Calculated properties

1. Au2In6Sn (space group #164), P-3m1 order with 17% unlike pairs: PET-MAD-S 1.6 (machine-learned potential) relative energy vs. the P-3m1 ordering with 33% heteroatomic pairs -3.648 meV/atom
2. K2NaCl3 (space group P3m1), P3m1 order with 33% unlike pairs: PBEsol (remark: doubtful: it includes the strain energy of another functional's geometry) relative energy vs. the P-3m1 ordering with 33% heteroatomic pairs -0.016 meV/atom
3. Zr4Nb2C3N3 (space group #164), P-3m1 order with 17% unlike pairs: TPSS (remark: doubtful: it includes the strain energy of another functional's geometry) relative energy vs. the P-3m1 ordering with 33% heteroatomic pairs 10.53 meV/atom
4. Sc3C2F (space group P-3m1), P-3m1 order with 17% unlike pairs: r²SCAN+rVV10 (remark: doubtful: it includes the strain energy of another functional's geometry) relative energy vs. the P-3m1 ordering with 33% heteroatomic pairs 343.0 meV/atom